Simulation summary

* In1 Mg2 Sb1 Te2 (No. 156): HSE06 calculated band-gap energy 1.42 eV